Calculated properties

[GGA-PBEsol] Ti4AgCu3 (Amm2): mean atomic volume = 14.5 Å3/atom
[SevenNet-l3i5 (machine-learned potential)] InAl2N3 (P63mc): mean atomic volume = 12.4 Å3/atom